{"formula": "Sn-doped InN (P63mc, 2.78% of In sites substituted, 8.9×10²⁰ cm⁻³)", "case": "periodic array of neutral dopants, at the undoped r2SCAN lattice, no spin-orbit coupling", "xc": "HSE06 on r²SCAN geometries", "remark": "not checked against measurements", "E_F relative to the CB edge (undoped host, rigid bands, equal number of added electrons) [eV]": 1.563, "rigid-band DOS at E_F of the host at the same n-type carrier concentration [per eV per cm³]": 1.5e+21}
{"formula": "Zn2SnO4 (P4122) with 12.5% of the Sn sites occupied by Sb (1.5×10²¹ cm⁻³)", "case": "periodic array of neutral dopants, at the undoped r2SCAN lattice, no spin-orbit coupling", "xc": "LAK on r²SCAN geometries", "remark": "not checked against measurements; the Fermi level is uncertain", "E_F − E_CBM [eV]": 1.342}